PBE+U gives K2MgVF7 in Imma a net spin moment of 0.2 μ_B/atom.
DFT-PBEsol gives beta-FeP4 (-4.5% biaxial strain in the (001) plane) (remark: doubtful) an elastic strain energy of 84.83 meV atom⁻¹.
DFT-PBEsol predicts that HfZrTi2Ge4Si4 in C2, no. 5 (-1.2% uniaxial strain along [100]) has a mean density of states in a window of roughly ±0.4 eV centred on EF of 0.332 states/eV per atom, an elastic strain energy of 2.539 meV atom⁻¹ and a uniaxial normal stress (compression negative) of -4.121 GPa.
DFT (LDA) gives wurtzite GaAs in P6_3mc, no. 186 a wavenumber of the lowest-lying optical phonon at the Brillouin zone centre (negative if imaginary) of 56.55 cm^-1.